Calculated properties

AlGa₂CrO₆ [R3], neutral Al_Cr center, 40-site supercell
functional: PBEsol
net spin magnetisation per cell: 9 μ_B
maximum atom-resolved spin moment: 2.499 μ_B

Cs3AuGe4 [Pmmn], (100) surface, 14.2 Å film
functional: SevenNet-0 (machine-learned potential)
surface energy γ: 0.10 J/m²